* cyclo[CH(O)CHCHCHCH]_ads → cyclo[CCHCH(O)CHCH]_ads + H_ads at the iridium (211) surface: harmonic transition-state theory on rev-vdW-DF2 (remark: this method missed its lab check on barriers) log10 of the forward rate constant in s⁻¹ (200 °C) 4.4, log10 of the forward rate constant in s⁻¹ (300 °C) 5.9, log10 of the forward rate constant in s⁻¹ (400 °C) 7.0, log10 of the backward rate constant in s⁻¹ (300 °C, per site at unit coverages) 8.0
* a-InGaZnO4 at a low density of 4.75 g/cm³, Zn atom (bonded to 4 O; 3.27 Å from the defect) at an O vacancy holding one H (charge +1; as H on metal; the missing O was bonded to 2 In and 1 Ga; nearest metals Ga at 1.9 Å, In at 2.4 Å, In at 2.9 Å, Zn at 3.3 Å and Zn at 4.0 Å): r2SCAN meta-GGA (remark: such values missed their lab check; a learned potential made the glass) quadrupole coupling C_Q of ⁶⁷Zn 42.6 MHz, field-gradient asymmetry η 0.41
* free-standing (111) slab of polar orthorhombic (Pca21) HfO2 with 5 cation layers, 45 Å² surface cell with 1 × (3 O removed, 2 N substituted in) on each side, polar along [001]: r²SCAN+rVV10 (remark: not checked against measurements) mean bond length of N bound to 4 cations (at the polarization's negative face) 2.11 Å, mean Bader charge of N bound to 4 cations (at the polarization's negative face) -1.69 e, mean bond length of O bound to 2 cations (at the polarization's negative face) 2.02 Å, mean Bader charge of O bound to 2 cations (at the polarization's negative face) -1.31 e, mean bond length of O bound to 3 cations (at the polarization's negative face) 2.14 Å, mean Bader charge of O bound to 3 cations (at the polarization's negative face) -1.33 e
* RhH2 + Cl⁺ + 2e⁻ channel in the electron ionization of gas-phase RhH2Cl: ωB97M-V//ωB97X-D3(BJ) (remark: not checked against measurements; a species has a lower, rearranged form) thermochemical threshold energy at 0 K 16.07 eV
* Al(CH3CH(CH2)CH3)3 + ScI3 → Al(CH3CH(CH2)CH3)3I + ScI2 (all species adsorbed, Al3Sc(111), Al/Sc termination): optB88-vdW//rev-vdW-DF2 (remark: the same calculation in rev-vdW-DF2 missed its lab check; no saddle, and the path may rise further; the top lies below the separated reactants or products) energy of the proposed path's top above the separately adsorbed reactants 0.81 eV
* (2×2)-O/Ru(0001) (0.25 ML, hcp hollow), O atom (in C5CrO5; bonded to C, and to Ru of the surface; one of 2 alike) of reacted Cr(CO)6 (split into C5CrO5 (on Ru) and CO (on Ru)), areal coverage of 0.99 per square nanometer: PBEsol ΔSCF on r²SCAN+rVV10 geometries (remark: its lab check passed, but had no case like this; other products may be lower) core-level O 1s binding energy (from the Fermi level, calibrated to one measured line) 531.40 eV
* amorphous ternary oxide containing gallium and zinc in a mole ratio of 2 to 1, Ga atom (bonded to 4 O and 1 H; to 5 O without the defect; 1.87 Å from the defect) at an O vacancy holding one H (charge +1; as H on metal; the missing O was bonded to 3 Ga; nearest metals Ga at 1.8 Å, Ga at 2.0 Å, Ga at 2.3 Å, Ga at 3.3 Å and Zn at 3.4 Å): r2SCAN meta-GGA (remark: such values missed their lab check; a learned potential made the glass) quadrupole coupling C_Q of ⁷¹Ga 23.1 MHz, field-gradient asymmetry η 0.62
* amorphous Si3N4 with 4.3 NH2 and 4.3 NH per nm², reaction N-H* + Mo(NMe2)4 → N-Mo(NMe2)3* + HNMe2 (Mo(NMe2)4 = tetrakis(dimethylamido)molybdenum) at a full inhibitor layer of acetic acid (bound by AcOH + NH2* → C2H3O2* + NH3; 4.3 per nm²), less one molecule per cell,, 1.16 nm² cell: HSE06-D3(BJ)//r²SCAN+rVV10 (remark: not checked against measurements; its edge-sharing tetrahedra may be unusually reactive; its electronic state is in doubt; one patch of a glass that a learned potential made; the slab has a lower form) reaction energy (from the separated reactants to the adsorbed products) 0.03 eV
* gaseous InCl(OMe)⁻, singlet, anion of: chloro(methoxo)indium: ωB97X-D3(BJ) zero-point energy 1.115 eV, lowest harmonic wavenumber 64 cm-1, highest harmonic wavenumber 3017 cm-1
* a-SiO2 (4.1 OH/nm²), reaction O-H* + RuO4 → O-RuO3(OH)* at a full inhibitor layer of pivalic acid (bound by tBuCOOH + OH* → C5H9O2* + H2O; 2.8 per nm²), less one molecule per cell,, surface cell area 1.45 nm², p = 10 Pa: transition-state theory on rev-vdW-DF2//r²SCAN+rVV10 (remark: not checked against measurements; one patch of a glass that a learned potential made; the slab has a lower form; with estimated vibrations) log10 of the rate constant of the reaction from the adsorbed state in s⁻¹ (250 °C) -0.7
* amorphous In-Ga-Zn oxide (In:Ga:Zn = 3:1:1), Zn atom (neighbours O at 1.88, 1.95 and 1.97 Å; H at 1.68 Å; nearest metal Zn at 2.88 Å; 1.68 Å from the defect) at an O vacancy holding one H (charge -1; as H on metal; the missing O was bonded to 3 In; nearest metals In at 1.8 Å, In at 2.0 Å, In at 2.5 Å, Zn at 2.6 Å and In at 3.6 Å): r²SCAN ΔSCF (remark: not checked against measurements; a learned potential made the glass; metals trap two of the electrons, and in HSE06 such forms are almost never as stable as charge +1; without the cell's charged background, about 0.2 eV higher per unit of positive charge) core-level Zn 2p binding-energy shift (relative to its element's mean in the defect-free film) -0.33 eV
* gaseous Ta(CF3)F4, name: tetrafluoro(trifluoromethyl)tantalum: ωB97M-V without VV10//ωB97X-D3(BJ) (remark: not checked against measurements) mean static electronic polarizability 8.33 Å³
* amorphous ternary oxide containing indium and zinc in a mole ratio of 1 to 5, O atom (bonded to 4 Zn; 3.48 Å from the defect) at an O vacancy holding one H (charge +1; as H on metal; the missing O was bonded to 4 Zn; nearest metals Zn at 1.9 Å, Zn at 2.0 Å, Zn at 2.0 Å, Zn at 2.8 Å and Zn at 3.1 Å): r2SCAN meta-GGA (remark: not checked against measurements; a learned potential made the glass; without the cell's charged background, about 0.2 eV higher per unit of positive charge; with the core hole its sign may differ) initial-state O 1s binding-energy shift (relative to its element's mean in the defect-free film) -0.14 eV, initial-state O 1s binding-energy shift (relative to the same atom without the defect) -0.10 eV
* the gas-phase dissociative electron attachment e⁻ + CH2FCl → CH2Cl⁻ + F: PBE0-D3(BJ)//ωB97X-D3(BJ) (remark: not checked against measurements) thermochemical threshold energy at 0 K 4.08 eV
* non-crystalline In–Ga–Zn oxide with [In]:[Ga]:[Zn] = 3:2:1, In atom (with a share of the trapped electrons; neighbours O at 2.13, 2.17 and 2.18 Å; nearest metal In at 2.87 Å; 2.81 Å from the defect) at interstitial H (charge -1; as a hydroxyl; nearest metals Zn at 2.5 Å, Ga at 2.5 Å, In at 2.7 Å, In at 2.8 Å and Ga at 3.0 Å): r²SCAN ΔSCF (remark: not checked against measurements; a learned potential made the glass; metals trap two of the electrons, and in HSE06 such forms are almost never as stable as charge +1; without the cell's charged background, about 0.2 eV higher per unit of positive charge) core-level In 3d binding-energy shift (relative to its element's mean in the defect-free film) -0.06 eV
* solid Ti(C13H21)Cl3 (C13H21 has SMILES CCCC[c-]1c(C)c(C)c(C)c1C), molecular crystal of Pbca symmetry, primitive cell containing 8 formula units: rev-vdW-DF2 density 1.447 g/cm³, shortest lattice constant 13.062 Å, middle lattice constant 15.049 Å, longest lattice constant 15.484 Å
* Mo(CO)2(NO)* → Mo(CO)(NO)* + CO* on Mo(321): harmonic transition-state theory on optB88-vdW//rev-vdW-DF2 (remark: the same calculation in rev-vdW-DF2 missed its lab check on barriers; the saddle has no imaginary mode on a rigid slab) log10 of the forward rate constant in s⁻¹ (200 °C) 7.2, log10 of the forward rate constant in s⁻¹ (300 °C) 8.2, log10 of the forward rate constant in s⁻¹ (400 °C) 9.0, log10 of the backward rate constant in s⁻¹ (300 °C, per site at unit coverages) 6.6
* the gas-phase ligand exchange CrO2Cl2 + Al(CH3)3 → CrO2(CH3)Cl + Al(CH3)2Cl: ωB97M-V//ωB97X-D3(BJ) (remark: not checked against measurements) activation enthalpy at 298 K (from separated reactants, singlet path) 6.0 kJ/mol
* clean Si(001)-2×1, strained by +1.5% in its plane, reaction Si2H6(g) → SiH3* + SiH3* (dissociative adsorption; the two halves go to the two atoms of one dimer) at whichever two nearby dimer atoms give the lowest path (bare Si and bare Si), 2.44 nm² cell: rev-vdW-DF2//r²SCAN+rVV10 (remark: not checked against measurements) adsorption energy before reaction (negative if bound) -0.53 eV, reaction energy (from the separated reactants to the product) -2.41 eV
* MgAg2Zn (space group Fm-3m): TASK (remark: not checked against measurements) ballistic conductance per area (across the (001) plane) 0.841 ×10¹⁵ S/m², ballistic conductance per area (across the (110) plane) 0.825 ×10¹⁵ S/m², ballistic conductance per area (across the (111) plane) 0.861 ×10¹⁵ S/m², ballistic conductance per area (mean over all planes) 0.841 ×10¹⁵ S/m²
* ditungsten carbide (W2C) (space group P-31m), Ti_{i} diffusion: r2SCAN meta-GGA Bader charge of Ti (in the lowest state) 1.18 e, magnetic moment of Ti (in the lowest state) 0.0 μB, relaxation volume (in the lowest state) 13.8 Å³, shortest Ti-C distance (in the lowest state) 2.22 Å, shortest Ti-W distance (in the lowest state) 2.34 Å
* dangling bond on a Si atom with two Si-Ge bonds and one Si-O bond near the interface of a HfO2/SiO2 gate stack on Si0.75Ge0.25(001) pseudomorphically strained to Si, 0.4 Å into the Si0.75Ge0.25 from interface 4, the lower (001) face of Si0.75Ge0.25 against SiO2, total charge 0, reaction: among the atoms of Si-Cl + H2O, a step that breaks Si-Cl and forms Si-O, Hf-Cl and Cl-H: HSE06 + transition-state theory with a kT/h prefactor (remark: one path at one site in one model; a more direct path may be much lower; the reactants have a lower arrangement; not checked against measurements) log10 of the zero-point-corrected forward rate per second (at 125 °C) 8.6, log10 of the zero-point-corrected forward rate per second (at 400 °C) 10.6
* HfO2:Ca (Pca2₁, 3.12% cation-site substitution, 1.56% of O sites vacant for charge balance), (111)-oriented film at 0% epitaxial strain, biaxial, one Hf31CaO63 special quasirandom structure, uniform switching through the Pbcm phase, oxygen ions passing through the cation planes: DFT (PBEsol) (remark: not checked against measurements) switching barrier 166.6 meV per formula unit, energy of the reversed state relative to the start, with the dopants left in place -0.1 meV per formula unit, spontaneous polarization (half the charge switched along c) 66.3 μC/cm²
* surface reaction Ti(NH2)Br2_ads → Ti(NH)Br2_ads + H_ads on TiN(100), N/Ti termination: rev-vdW-DF2 (remark: this method puts whole depositions too far uphill) reaction energy (each species adsorbed separately) 0.41 eV